DFT results

Calculations on ruthenium thermal ALD on the Ru(0001) surface by alternating RuF5 and Zn(C2H5)2 pulses (doses: 10 Pa for 2 s then 100 Pa for 10 s, with 5 s purges) with a mean-field microkinetic model on rev-vdW-DF2 (worse than guessing on published processes) (remark: this model missed its lab check; no growth of Ru, with solid C favoured; that may be false, as this functional puts deposition too far uphill; a gap in growth may be false, as a full layer can jam in the model) yield a net Ru growth per cycle (200 °C) of 0.011 atoms/nm².